DFT results

HSE06 predicts that Mg2PdAu3Zn10 (Cm) (remark: doubtful) has a formation energy referenced to the Immm phases of MgPd2Zn5 and MgAu2Zn5 of 3.584 meV/atom.